DFT results

MoNb2Si3Ge3 [C2] by SevenNet-l3i5 (machine-learned potential) -> E_form -0.36 eV/atom
Zr3Ru [Pm-3n] by DFT-r2SCAN -> E_form -0.15 eV/atom